As_Si at the a-Zr0.50Si0.50/Si contact (plane 4, site 1, 4 Si neighbours, sample 2) by r²SCAN (VASP, relaxed) => segregation energy from the bulk -0.534 eV, shift of the electron barrier -0.294 eV, volume added by the dopant -4.76 Å³
phosphorus dopant occupying germanium site 3, surrounded by 4 Ti, 2 Ge and 1 Si, in the film of an a-Ti0.50(Si,Ge)0.50-on-Si0.5Ge0.5 contact (sample 4) by PET-MAD (a learned potential, unrelaxed) => segregation energy from the bulk -0.637 eV
In in a void of the film (site 1, with 4 Ge and 3 Si as neighbours) at a contact of amorphous Ti0.33(Si,Ge)0.67 on Si0.5Ge0.5, sample 1 by r²SCAN (VASP, relaxed, spin orbit: False) => segregation energy from the bulk -0.664 eV, shift of the electron barrier -0.0921 eV, volume added by the dopant 5.96 Å³
Ga substituting for Ge in the film of an amorphous Ti0.50(Si,Ge)0.50 contact on Si0.5Ge0.5 (site 1, 5 Ti and 1 Ge neighbors, sample 13) by r²SCAN (VASP, relaxed, k points: 4) => segregation energy from the bulk -0.638 eV, shift of the electron barrier -0.0267 eV, volume added by the dopant -1.27 Å³
Si/amorphous Co0.50Si0.50 interface (sample 1) with In in place of Si at site 2 of layer 1 (neighboring atoms: 3 Co and 4 Si) by HSE06 + SOC => segregation energy from the bulk -0.929 eV, shift of the electron barrier -0.0108 eV
substitutional Se on Si site 1 (2 Ge and 2 Si neighbors) in layer 5 of the a-Ti0.50(Si,Ge)0.50/Si0.5Ge0.5 interface (sample 2) by r²SCAN (VASP, relaxed) => segregation energy from the bulk -0.28 eV, shift of the electron barrier -0.510 eV, volume added by the dopant 8.12 Å³
amorphous Ti0.50Si0.50 contact on Si (wide sample 4) with As in place of the Si atom at site 1 in the film (adjacent to 2 Ti and 4 Si) by PET-MAD (a learned potential, unrelaxed) => segregation energy from the bulk -0.226 eV
interstitial B in the amorphous film of an a-Ti0.50Ge0.50/Ge contact (site 1, 3 Ti and 5 Ge neighbors, sample 2) by PET-MAD (a learned potential, unrelaxed) => segregation energy from the bulk -0.579 eV
Sb for Si in plane 1 (site 3, with 4 Co and 2 Si as neighbours) at a contact of amorphous Co0.50Si0.50 on Si, sample 2 by PET-MAD (a learned potential, unrelaxed) => segregation energy from the bulk -0.579 eV
S substituting for Ge at the contact between amorphous Ti0.33(Si,Ge)0.67 and Si0.5Ge0.5 (sample 1, atomic layer 1, site 4, coordinated by 4 Ge) by r²SCAN (VASP, relaxed) => segregation energy from the bulk -1.47 eV, shift of the electron barrier -0.500 eV, volume added by the dopant 1.33 Å³
Sn_Si in the film at the a-Ti0.50Si0.50/Si interface (sample 11, site 1, neighbors: 6 Ti, 2 Si) by r²SCAN (VASP, relaxed) => segregation energy from the bulk 0.418 eV, shift of the electron barrier 0.00221 eV, volume added by the dopant 4.79 Å³
As_Ge on the film side of the a-Ti0.50(Si,Ge)0.50/Si0.5Ge0.5 interface (site 3, coordinated by 1 Ti and 3 Si, sample 7) by r²SCAN (VASP, relaxed, k points: 4) => segregation energy from the bulk -1.07 eV, shift of the electron barrier -0.0961 eV, volume added by the dopant -0.480 Å³
substitutional B on Si site 1 (2 Ge and 2 Si neighbors) in layer 4 of the a-Ti0.50(Si,Ge)0.50/Si0.5Ge0.5 interface (sample 1) by HSE06 + SOC => segregation energy from the bulk -0.563 eV, shift of the electron barrier 0.909 eV
In for Si in plane 2 (site 4, with 1 Hf and 4 Si as neighbours) at a contact of amorphous Hf0.50Si0.50 on Si, sample 4 by PET-MAD (a learned potential, unrelaxed) => segregation energy from the bulk -1.18 eV
Se for Si in the film (site 12, with 5 Ti and 3 Si as neighbours) at a contact of amorphous Ti0.50Si0.50 on Si, sample 24 by r²SCAN (VASP, relaxed) => segregation energy from the bulk -1.21 eV, shift of the electron barrier 0.0453 eV, volume added by the dopant 7.60 Å³
Si/amorphous Ti0.50Si0.50 interface (sample 26) with In in place of Si at site 2 of layer 2 (neighboring atoms: 1 Ti and 4 Si) by r²SCAN (VASP, relaxed, spin orbit: False) => segregation energy from the bulk -1.27 eV, shift of the electron barrier 0.140 eV, volume added by the dopant 7.55 Å³